Calculated properties

| Compound | Case | Method | Remark | Result |
|---|---|---|---|---|
| organosilicate glass (SiCOH) with CH2 as a quarter of its bridges (modelled as Si32C16O48H32) | one Xe atom, at one cell's lowest site, centred 3.44 Å from the nearest atom of the undisturbed glass, closest contact Xe to H 3.44 Å, at rest | r²SCAN+rVV10 | the glass is a bond-switching model | Bader charge on Xe 0.02 e; Δr_max of the host atoms 0.05 angstrom; strain energy of the glass network 0.00 eV |
| Si32P4O74 supercell representing PSG with Si/P = 8 | one Xe atom, saddle point at a single cell's diffusion bottleneck, in an Si8O8 ring, centered 1.81 Å from the closest atom of the guest-free glass, closest contact d(Xe–O) = 2.74 Å | r²SCAN+rVV10 | the glass is a bond-switching model | Bader charge on Xe 0.06 e; Δr_max of the host atoms 1.12 angstrom; strain energy of the glass network 1.65 eV |
| OH/H-terminated Si(100)-(2×1) (one of each per dimer, all OH on the same side of the dimer row) | Xe atom (no bond to the surface) of reacted XeF2 (split into Xe (with no bond to the surface) and 2 × F (on Si)), adsorbate coverage of 0.85 per nm² | r²SCAN on r²SCAN+rVV10 geometries | other products may be lower | Q_Bader of Xe (ground state) 0.01 e; final-state partial charge on Xe from Bader analysis, including the charge of the core hole 0.97 e; extra electrons in the adsorbate's Bader volumes with the core hole relative to the ground state (overestimate of charge transfer) 0.08 |
| Si27C18O45H54 model of organosilicate glass (SiCOH) with a methyl-to-silicon ratio of 2:3 | one Xe atom, most stable site in a single supercell, center 2.93 Å from the nearest unperturbed host atom, shortest guest–host distance d(Xe–H) = 3.29 Å, static | r²SCAN+rVV10 | the glass is a bond-switching model | Bader charge on Xe 0.04 e; Δr_max of the host atoms 0.72 angstrom; strain energy of the glass network 0.06 eV |
| amorphous Si4O5N2 | one Xe atom, at one cell's lowest site, centred 3.17 Å from the nearest atom of the undisturbed glass, closest contact Xe to O 3.25 Å, at rest | r²SCAN+rVV10 | a learned potential made the glass | Bader charge on Xe 0.05 e; Δr_max of the host atoms 0.09 angstrom; strain energy of the glass network 0.04 eV |
| amorphous sp²-BN | one Xe atom, most stable site in a single supercell, center 3.22 Å from the nearest unperturbed host atom, shortest guest–host distance d(Xe–B) = 3.23 Å, static | r²SCAN+rVV10 | the glass is a bond-switching model | Bader charge on Xe 0.03 e; Δr_max of the host atoms 0.06 angstrom; strain energy of the glass network 0.01 eV |
| amorphous organosilicate dielectric (SiCOH) containing one -CH3 group per silicon atom (simulated as Si22C22O33H66) | one Xe atom, at the top of the barrier in one periodic cell's bottleneck, closest contact 2.90 Å between Xe of the gas and H of the glass, opening centred 1.88 Å from the nearest atom of the undisturbed structure | r²SCAN+rVV10 | the glass is a bond-switching model; what the saddle joins is unconfirmed; the barrier is only a lower bound for its path; one of the path's saddles is unconfirmed, so the barrier may be too low | Bader charge on Xe 0.03 e; Δr_max of the host atoms 2.98 angstrom; strain energy of the glass network 0.65 eV |
| bare monoclinic-phase HfO2 (-111) substrate | Xe atom (bonded to Hf of the surface) of reacted XeF2 (split into Xe (on Hf) and 2 × F (on Hf)), adsorbate coverage of 0.76 per nm² | r²SCAN on r²SCAN+rVV10 geometries | other products may be lower | Q_Bader of Xe (ground state) 0.06 e; final-state partial charge on Xe from Bader analysis, including the charge of the core hole 0.95 e; extra electrons in the adsorbate's Bader volumes with the core hole relative to the ground state (overestimate of charge transfer) 0.12 |
| amorphous SiCN:H dielectric whose H atomic fraction is 21% (represented by Si46N32C26H28) | one Xe atom, most stable site in a single supercell, center 2.35 Å from the nearest unperturbed host atom, shortest guest–host distance d(Xe–H) = 2.54 Å, static | r²SCAN+rVV10 | the glass is a bond-switching model | Bader charge on Xe 0.03 e; Δr_max of the host atoms 0.35 angstrom; strain energy of the glass network 0.19 eV |
| densified a-SiO2 | one Xe atom, saddle point at a single cell's diffusion bottleneck, in an Si8O8 ring, centered 1.76 Å from the closest atom of the guest-free glass, closest contact d(Xe–O) = 2.69 Å | r²SCAN+rVV10 | the glass is a bond-switching model | Bader charge on Xe 0.07 e; Δr_max of the host atoms 0.95 angstrom; strain energy of the glass network 1.69 eV |
| OH-containing amorphous SiO2 (OH/Si molar ratio 1/6, cell composition Si36O75H6) | one Xe atom, saddle point at a single cell's diffusion bottleneck, in an Si10O10 ring, centered 2.01 Å from the closest atom of the guest-free glass, closest contact d(Xe–O) = 2.88 Å | r²SCAN+rVV10 | the glass is a bond-switching model | Bader charge on Xe 0.06 e; Δr_max of the host atoms 2.36 angstrom; strain energy of the glass network 1.25 eV |
| amorphous hydrogenated silicon carbide (a-SiC:H) containing 42 at.% hydrogen (Si40C44H60 model) | one Xe atom, most stable site in a single supercell, center 2.87 Å from the nearest unperturbed host atom, shortest guest–host distance d(Xe–H) = 2.90 Å, static | r²SCAN+rVV10 | the glass is a bond-switching model | Bader charge on Xe 0.03 e; Δr_max of the host atoms 0.04 angstrom; strain energy of the glass network 0.01 eV |